Q: What does HSE06-D3(BJ)//r2SCAN+rVV10 with a CCSD(T) cluster correction give for the reaction NH3(g) → NH2* + H* (dissociative adsorption) at two bonded surface atoms (bare Si and bare Si) on Si(110) surface with all other surface sites capped by H (in-plane supercell area 1.25 nm²) (remark: not checked against measurements)?
A: The reactant adsorption energy (negative if bound) is -1.52 eV and the energy of the product relative to the separated reactants is -2.47 eV.

Q: What does rev-vdW-DF2//r2SCAN+rVV10 give for the reaction O-H* + SiMe3(NHSiMe3) → O-SiMe2(NHSiMe3)* + CH4 (first ligand exchange) on α-cristobalite SiO2(101) at a hydroxyl coverage of 4.9 nm⁻² (one OH per silanol Si) (A_cell = 1.63 nm²) (remark: not checked against measurements)?
A: The E_ads before reaction (negative = bound) is -0.90 eV, the reaction energy from separated reactants to separated products is -2.03 eV, the energy change on going from infinitely separated reactants to surface-bound products, before any desorb is -2.24 eV and the volatile by-product desorption energy is 0.21 eV.